Simulation summary

orthorhombic Ba2 Ge4 Pd5 [Fmmm] by DFT-r2SCAN => D(E<sub>F</sub>) 0.48 per eV per atom
orthorhombic B1 C3 Lu3 [Cmcm] by DFT-r2SCAN => modulus of elasticity in shear 60.5 GPa, Young modulus 157 GPa, Poisson ratio (ν) 0.30, mass per unit volume 9.81 g/cm³, B 131 GPa, elastic anisotropy index Aᵁ 2.7
orthorhombic Cu1 In4 Pd1 Sr2 [Amm2] by DFT-r2SCAN => bulk modulus B 48 GPa
tetragonal Fe1 O7 Ru1 Sr3 [I4mm] by r2SCAN+U => bulk modulus B 125 GPa
cubic Al1 Ti1 V1 W1 [F-43m] by DFT-r2SCAN => modulus of elasticity in shear 82.2 GPa, Young modulus 212 GPa, Poisson ratio (ν) 0.29, mass per unit volume 8.49 g/cm³, B 168 GPa, elastic anisotropy index Aᵁ 0.55
monoclinic dihydrogen telluride [P2<sub>1</sub>/m] by r2SCAN+rVV10 => calculated band gap 0.00 eV
tetragonal Hf2 Ru1 Ti1 [P4/mmm] by DFT-r2SCAN => hafnium electric field gradient (V<sub>zz</sub>) -1.90 ×10²¹ V/m², EFG asymmetry (Hf) 0.00, size of the Hf NMR quadrupolar coupling C<sub>Q</sub> 155 MHz, highest NQR transition frequency for Hf 33.2 MHz, titanium electric field gradient (V<sub>zz</sub>) 2.66 ×10²¹ V/m², EFG asymmetry (Ti) 0.00
monoclinic Bi1 Ge2 La6 Se3 [C2/m] by r2SCAN+rVV10 => worst-axis resistivity scaling figure of merit ρ<sub>0</sub> × λ 47.8 ×10⁻¹⁶ Ω m²
C18H14N2O [C2/c] by r2SCAN+rVV10 => average Bader volume per C atom 10.6 Å^3, average Bader volume per H atom 6.3 Å^3, average Bader volume per O atom 14.6 Å^3, average Bader volume per N atom 16.1 Å^3
monoclinic Al7 Ga5 [C2/m] by DFT-r2SCAN => modulus of elasticity in shear 18.5 GPa, Young modulus 51.3 GPa, Poisson ratio (ν) 0.39, mass per unit volume 4.50 g/cm³, B 75.5 GPa, elastic anisotropy index Aᵁ 0.74
tetragonal As1 Fe1 Pd5 [P4/mmm] by DFT-r2SCAN => mean net atomic charge of Fe from Bader analysis 0.86 e, mean net atomic charge of Pd from Bader analysis -0.21 e, mean net atomic charge of As from Bader analysis 0.17 e
tetragonal Ca1 F6 Ni1 Zn1 [P4<sub>2</sub>nm] by r2SCAN+U => average Bader volume per Ca atom 11.5 Å^3, average Bader volume per Zn atom 8.8 Å^3, average Bader volume per Ni atom 9.0 Å^3, average Bader volume per F atom 14.2 Å^3